First-principles data

When a Zn atom (neighbours O at 1.87, 1.90 and 1.92 Å; nearest metal Ga at 3.15 Å; 2.96 Å from the defect) at an O vacancy (charge +2; the missing O was bonded to 1 In and 2 Zn; nearest metals Zn at 2.2 Å, In at 2.4 Å, Zn at 3.0 Å, Ga at 3.1 Å and Ga at 3.2 Å) in low-density a-InGaZnO4 model with ρ = 5.24 g·cm⁻³ is calculated with r2SCAN meta-GGA (remark: such values missed their lab check; a learned potential made the glass), the ⁶⁷Zn NMR quadrupolar coupling parameter C_Q is 53.1 MHz and the η_Q is 0.15.